DFT results

transition-state theory on optB88-vdW//r2SCAN+rVV10 (no better than guessing on published processes) predicts that the initial uptake of (2,4-dimethylpentadienyl)(ethylcyclopentadienyl)ruthenium after the inhibitor butanal (100 Pa; a layer with a one-molecule gap in each cell wherever it stays) on bare TiN(100) versus amorphous Si3N4 with 4.3 NH2 and 4.3 NH per nm² (precursor at 10 Pa) (remark: r2SCAN+rVV10 missed its lab check on sticking probabilities; first steps on ideal surfaces, not a film's selectivity; one patch of a glass that a learned potential made; the limits are for a further step that takes 1 s or no time; the slab has a lower form; this approach missed its lab check on selectivity; uptake on Si3N4 may be too low; uptake on TiN(100) may be too low) has a lower limit of lg(r_TiN(100)/r_Si<sub>3</sub>N<sub>4</sub>) at 150 °C of -46.5 and a log10(r_TiN(100)/r_Si<sub>3</sub>N<sub>4</sub>) upper bound (150 °C) of -38.5.